Computed values

crystal & symmetry & functional & heat of formation [eV/atom] \\
\hline
tetragonal Ba₃GeSe₅ & I4/mcm, No. 140 & r²SCAN & -1.73 \\
triclinic GeSi₂Te₅ & P-1, No. 2 & r2SCAN+rVV10 & -0.04 \\